DFT results

Q: What does r2SCAN on r2SCAN+rVV10 geometries give for an N atom (in C6H17HfN2O; bonded to 2 C and Hf, and to Hf of the surface) of the adsorbed product of the step O-Hf(NEtMe)3* + H2O → O-Hf(NEtMe)2(OH)* + HNEtMe (earlier: Hf(NEtMe)4 binds at O-H and loses NEtMe as HNEtMe) on surface-hydroxylated m-HfO2(-111) (2.3 OH_t and 2.3 OH_br per nm²) (coverage 0.76 × 10¹⁴ cm⁻²) (remark: the product may have lower forms)?
A: The ground-state partial charge on N from Bader analysis is -1.30 e, the net Bader charge of the core-ionized nitrogen atom, core-hole charge included is -1.21 e and the ΔN_Bader of the adsorbate (core-hole state minus ground state, overestimates charge transfer) is 0.22.

Task: estimate the DFT (r2SCAN) result for a single N atom inserted into amorphous Ru50Ta50 (in one cell, at the highest saddle of the easiest endless path, with nearby atoms Ta 2.01, Ru 2.02, Ta 2.03, Ta 2.31 Å away) (remark: a learned potential made the glass).
Answer: partial charge on nitrogen from Bader analysis -1.51 e, approximate volume change per added N atom 6.3 Å^3 and largest displacement of any host atom (here Ru) 0.82 Å

Task: estimate the r2SCAN on r2SCAN+rVV10 geometries result for an N atom (in a molecule with no bond to the surface; bonded to 3 C; accepting an H bond from O) of intact adsorbed NEt3 on α-cristobalite SiO2 (101) with silanol number αOH = 4.9 nm⁻² (single silanols) (coverage 0.61 × 10¹⁴ cm⁻²).
Answer: ground-state partial charge on N from Bader analysis -1.10 e, net Bader charge of the core-ionized nitrogen atom, core-hole charge included -1.13 e and ΔN_Bader of the adsorbate (core-hole state minus ground state, overestimates charge transfer) 0.12

Task: estimate the r2SCAN on r2SCAN+rVV10 geometries result for an N atom (in C6H18N3Zr; bonded to 2 C and Zr; one of 3 alike) of the adsorbed product of the step Si-H* + Zr(NMe2)4 → Si-Zr(NMe2)3* + HNMe2 on Si(100)-(2×1), with one H on each dimer atom (coverage 0.85 per nm²) (remark: the product may have lower forms).
Answer: ground-state partial charge on N from Bader analysis -1.30 e, net Bader charge of the core-ionized nitrogen atom, core-hole charge included -1.20 e and ΔN_Bader of the adsorbate (core-hole state minus ground state, overestimates charge transfer) 0.21

Task: estimate the r2SCAN on r2SCAN+rVV10 geometries result for a surface N atom (bonded to 2 H and Si, and to Hf of the adsorbate; donating an H bond to N; level with the adsorbate-free surface's top heavy atom; one of 3 alike) beside the adsorbed product of the step N-H* + HfCl4 → N-HfCl3* + HCl on (0001)-oriented β-Si3N4 with surface concentrations of 6.0 × 10¹⁴ NH2/cm² and 6.0 × 10¹⁴ NH/cm² (coverage 0.67 × 10¹⁴ cm⁻²) (remark: the product may have lower forms).
Answer: ground-state partial charge on N from Bader analysis -1.65 e, net Bader charge of the core-ionized nitrogen atom, core-hole charge included -1.48 e and range (max − min) of N 1s shifts over like atoms in the initial-state approximation 0.28 eV

Q: What does r2SCAN on r2SCAN+rVV10 geometries give for a surface N atom (bonded to 3 Al, and to In of the adsorbate; level with the adsorbate-free surface's top heavy atom; one of 2 alike) beside intact adsorbed InMe3 on bare AlN (10-10) substrate (coverage 1.08 × 10¹⁴ cm⁻²) (remark: partly dissociated, with a bond stretched by over 18%; at best metastable, as a reacted form is lower)?
A: The ground-state partial charge on N from Bader analysis is -2.22 e and the net Bader charge of the core-ionized nitrogen atom, core-hole charge included is -1.69 e.

Task: estimate the r2SCAN on r2SCAN+rVV10 geometries result for an N atom (in C6H18N3Sn; bonded to 2 C and Sn) of reacted Sn(NMe2)4 (split into C6H18N3Sn (on Ti) and C2H6N (on Ti)) on bare TiN (100) substrate (coverage 0.86 × 10¹⁴ cm⁻²) (remark: other products may be lower; the hole is probably overscreened in this small cell; a charge-transfer final state, so the main line may lie higher).
Answer: net Bader charge of the core-ionized nitrogen atom, core-hole charge included -1.19 e and ΔN_Bader of the adsorbate (core-hole state minus ground state, overestimates charge transfer) 0.57

Task: estimate the DFT (r2SCAN) result for the V(N)-As(N) associate in gallium nitride (GaN) (charge +1, atom: N with 4 Ga at 1.90 to 2.00 Å, 3.2 Å from the defect).
Answer: ground-state q_Bader(N) -1.59 e and Bader charge difference Δq of N (defective minus pristine crystal) 0.02 e

Q: What does r2SCAN on r2SCAN+rVV10 geometries give for an N atom (bonded to 2 C and Ta; N-C 1.45 Å, N-Ta 2.08 Å) of intact adsorbed Ta(NMe2)5 on adsorbate-free Ir (111) facet (coverage 0.98 × 10¹⁴ cm⁻²) (remark: partly dissociated, with a bond stretched by over 18%; the hole is probably overscreened in this small cell; a charge-transfer final state, so the main line may lie higher)?
A: The net Bader charge of the core-ionized nitrogen atom, core-hole charge included is -1.18 e and the ΔN_Bader of the adsorbate (core-hole state minus ground state, overestimates charge transfer) is 0.80.

Q: What does r2SCAN on r2SCAN+rVV10 geometries give for an N atom (bonded to 2 C, and to 2 W of the surface) of intact adsorbed imidazole on adsorbate-free W (110) facet (coverage 0.88 × 10¹⁴ cm⁻²)?
A: The ground-state partial charge on N from Bader analysis is -1.25 e, the net Bader charge of the core-ionized nitrogen atom, core-hole charge included is -1.20 e and the ΔN_Bader of the adsorbate (core-hole state minus ground state, overestimates charge transfer) is 0.78.

Task: estimate the r2SCAN on r2SCAN+rVV10 geometries result for an N atom (bonded to 2 C and Sn; one of 2 alike) of intact adsorbed Sn(NMe2)4 on Mo(110), with half a layer of O in threefold hollows (2×1) (coverage 0.89 per nm²) (remark: the hole is probably overscreened in this small cell).
Answer: net Bader charge of the core-ionized nitrogen atom, core-hole charge included -1.19 e and ΔN_Bader of the adsorbate (core-hole state minus ground state, overestimates charge transfer) 0.50

Task: estimate the DFT (r2SCAN) result for Si(B) in c-boron nitride (charge state -1).
Answer: average partial charge from Bader analysis of 3 nitrogen atoms 1.7 Å away from the defect center -2.29 e, q_Bader(N) for one atom 1.8 Å from the defect center -2.25 e, average partial charge from Bader analysis of 2 boron atoms 2.1 Å away from the defect center 1.55 e, q_Bader(B) for one atom 2.5 Å from the defect center 2.21 e, average partial charge from Bader analysis of 6 boron atoms 2.6 Å away from the defect center 2.20 e and average partial charge from Bader analysis of 2 boron atoms 2.7 Å away from the defect center 2.19 e

Q: What does r2SCAN on r2SCAN+rVV10 geometries give for an N atom (bonded to N and C) of gaseous benzotriazole (isolated-molecule calculation)?
A: The ground-state partial charge on N from Bader analysis is -0.56 e and the net Bader charge of the core-ionized nitrogen atom, core-hole charge included is -0.69 e.

Task: estimate the r2SCAN on r2SCAN+rVV10 geometries result for an N atom (in C11H24N3Zr, which has no bond to the surface; bonded to 2 C and Zr; one of 2 alike) of reacted ZrCp(NMe2)3 (turned into C11H24N3Zr (with H from the slab, with no bond to the surface)) on Ru(0001) with 1 ML of H in fcc sites (coverage 0.99 × 10¹⁴ cm⁻²) (remark: other products may be lower).
Answer: ground-state partial charge on N from Bader analysis -1.28 e and range (max − min) of N 1s shifts over like atoms in the initial-state approximation 0.10 eV

Q: What does r2SCAN on r2SCAN+rVV10 geometries give for an N atom (in C11H24N3Zr; bonded to 2 C and Zr) of reacted ZrCp(NMe2)3 (turned into C11H24N3Zr (with H from the slab, on Ga and O)) on amorphous InGaZnO4 with 6.9 OH groups/nm² (coverage 0.86 × 10¹⁴ cm⁻²) (remark: one small patch, and a learned potential made the glass; the surface is metastable, as it has a lower form; other products may be lower)?
A: The ground-state partial charge on N from Bader analysis is -1.26 e, the net Bader charge of the core-ionized nitrogen atom, core-hole charge included is -1.20 e and the ΔN_Bader of the adsorbate (core-hole state minus ground state, overestimates charge transfer) is 0.16.

Q: What does r2SCAN on r2SCAN+rVV10 geometries give for an N atom (bonded to 2 C and Sn, and to Al of the surface; N-C 1.47 Å, N-Sn 2.24 Å, N-surface Al 2.08 Å) of intact adsorbed Sn(NMe2)4 on bare NiAl (110) substrate (coverage 1.08 × 10¹⁴ cm⁻²) (remark: partly dissociated, with a bond stretched by over 18%)?
A: The ground-state partial charge on N from Bader analysis is -1.38 e, the net Bader charge of the core-ionized nitrogen atom, core-hole charge included is -1.27 e and the ΔN_Bader of the adsorbate (core-hole state minus ground state, overestimates charge transfer) is 0.58.

Task: estimate the r2SCAN on r2SCAN+rVV10 geometries result for an N atom (bonded to 2 C and Ti, and to Ru of the surface; one of 2 alike) of intact adsorbed Ti(NMe2)4 on bare RuAl(110) (coverage 1.00 per nm²).
Answer: ground-state partial charge on N from Bader analysis -1.19 e, net Bader charge of the core-ionized nitrogen atom, core-hole charge included -1.18 e and ΔN_Bader of the adsorbate (core-hole state minus ground state, overestimates charge transfer) 0.65

Task: estimate the r2SCAN on r2SCAN+rVV10 geometries result for an N atom (bonded to 3 C, and to Al of the surface) of intact adsorbed NMe3 on bare α-Al2O3(0001) (coverage 0.73 per nm²).
Answer: ground-state partial charge on N from Bader analysis -1.28 e, net Bader charge of the core-ionized nitrogen atom, core-hole charge included -1.22 e and ΔN_Bader of the adsorbate (core-hole state minus ground state, overestimates charge transfer) 0.10

Q: What does DFT (r2SCAN) give for a single N atom inserted into amorphous Ti42Si8N50 (in one cell, at the most stable site, with nearby atoms Si 1.84, Ti 2.00, Ti 2.03, Ti 2.12, Ti 2.20 Å away) (remark: a learned potential made the glass)?
A: The partial charge on nitrogen from Bader analysis is -1.87 e, the approximate volume change per added N atom is 4.2 Å^3 and the largest displacement of any host atom (here N) is 0.50 Å.

Task: estimate the DFT (r2SCAN) result for an N atom (bonded to 5 Ti at 2.06 to 2.15 Å; 2.4 Å from the defect's centre; in the electrode's outer plane against the amorphous HfO2) at Al on Hf's site (2.4 Å into the amorphous HfO2 from the electrode's outer plane) in a stack of amorphous HfO2 and amorphous SiO2 between TiN(001) electrodes with 1.7 more O per nm² (remark: one small model of the interface; includes a wider rearrangement of the stack).
Answer: Bader partial charge q of nitrogen (ground state) -1.80 e